First-principles data

## La3Pt4Ga4 (C2/m), Ni substituting for Pt (6-fold site), 1 in 12
PBEsol results
D(E) averaged from about 0.4 eV below to about 0.4 eV above E_F: 0.493 states/eV per atom